With PBEsol on r2SCAN geometries, we obtain for Rh_i in a-C:H with 36 at.% H (cell average, taking the minimum-energy configuration from each cell) (remark: not checked against measurements; the glass is a bond-switching model; charge or spin leaves the guest in some cells; inside a band) a transition level above valence band (+1/0) of -0.02 eV. Calculations on the complex formed by titanium substituting for silicon and germanium substituting for silicon in 4H-SiC (hk configuration on Si sites, total magnetic moment 0 μ_B for q = 0 and 1 μ_B for q = -1) with DD-r2SCAN (remark: the pair isn't bound at some charges) yield a transition level above valence band (0/-1) of 3.15 eV and a transition level below conduction band (0/-1) of 0.36 eV. Calculations on interstitial F in bixbyite In2O3 (Ia-3) (net spin 2 μB at charge +1 and 1 μB at charge 0) with HSE (remark: the same atoms are lower as another defect; the host itself traps this carrier about as well) yield a transition level above valence band (+1/0) of 0.25 eV and a transition level below conduction band (+1/0) of 2.36 eV. Calculations on the complex formed by iron substituting for gallium and carbon substituting for oxygen in beta-Ga2O3 (ground-state structure at each charge state q) with DD-r2SCAN (remark: the pair may not be bound; not checked against measurements) yield a transition level above valence band (+1/0) of 3.39 eV, a pressure coefficient of the transition level's height above the valence band (+1/0) of 4 meV/GPa and a pressure coefficient of the transition level's depth below the conduction band (+1/0) of 41 meV/GPa. With HISS, we obtain for the complex formed by a hydrogen interstitial and gallium substituting for aluminum in α-Al2O3 (N↑ − N↓ equivalent to 0 μB at q = +1 and 1 μB at q = 0, higher-lying local minimum at q = +1) (remark: one charge is never the lowest (negative U); this method missed its lab check) a transition level above valence band (+1/0) of 6.72 eV and a transition level below conduction band (+1/0) of 2.73 eV. Calculations on the complex formed by antisite silicon on the nitrogen sublattice and aluminum substituting for silicon in β-Si3N4 (N site type: 3 × Si at mean 1.73 Å, spin polarization 1 μB at q = +3 and 0 μB at q = +2, metastable minimum used for q = +2) with DD-r2SCAN (remark: one charge is never the lowest (negative U)) yield a transition level above valence band (+3/+2) of 1.24 eV and a transition level below conduction band (+3/+2) of 5.71 eV. With DD-r2SCAN, we obtain for the complex formed by a hydrogen interstitial and tin substituting for hafnium in monoclinic HfO2 (spin-polarized, total moment 0 μB at charge state +1 and 1 μB at charge state 0) (remark: one charge is never the lowest (negative U)) a transition level above valence band (+1/0) of 5.02 eV and a transition level below conduction band (+1/0) of 1.56 eV. With HISS, we obtain for a ruthenium interstitial in zincblende GaAs (spin-polarized, total moment 0 μB at charge state +2 and 1 μB at charge state +1) (remark: this method missed its lab check) a transition level above valence band (+2/+1) of 0.24 eV and a transition level below conduction band (+2/+1) of 1.48 eV. With HSE, we obtain for iridium substituting for magnesium in ordered Mg0.125Zn0.875Se (F-43m) (alloy with ordered site occupancies) (remark: spin-orbit coupling matters here, and is left out; less sure for a partly filled d or f shell; the host's gap may be too narrow) a transition level above valence band (+1/0) of 0.79 eV, a transition level below conduction band (+1/0) of 1.71 eV, a transition level above valence band (0/-1) of 2.36 eV and a transition level below conduction band (0/-1) of 0.14 eV. With DD-r2SCAN, we obtain for the complex formed by a nitrogen interstitial and arsenic on a lattice site in diamond cubic Si (spin-polarized, total moment 0 μB at charge state +2 and 1 μB at charge state +1) (remark: one charge is never the lowest (negative U); the pair isn't bound at some charges) a transition level above valence band (+2/+1) of 0.15 eV and a transition level below conduction band (+2/+1) of 1.00 eV. Calculations on the complex formed by a hydrogen interstitial and tantalum substituting for zirconium in baddeleyite (ZrO2) (ground-state structure at each charge state q) with DD-r2SCAN (remark: the pair may not be bound; not checked against measurements) yield a transition level above valence band (+2/0) of 4.10 eV, a pressure coefficient of the transition level's height above the valence band (+2/0) of 7 meV/GPa and a pressure coefficient of the transition level's depth below the conduction band (+2/0) of -5 meV/GPa. Calculations on chromium substituting for dysprosium in Dy2 O3 (Ia-3) (lattice site of multiplicity 8 and Wyckoff letter a, bonded to 6 O, bond lengths averaging 2.28 Å) with G0W0 from r2SCAN + r2SCAN relaxation energies (remark: less sure for a partly filled d or f shell; the carriers may be the host's own; a charge may not be stable; the host's gap may be too narrow; not converged with the cell's size; not checked against measurements) yield a transition level above valence band (+3/+2) of 0.60 eV.